First-principles data

compound & symmetry & functional & energy relative to the C2/m structure [meV/atom] \\
\hline
alpha-Ga2O3 & R-3c & DFT (PBEsol) & 7.17 \\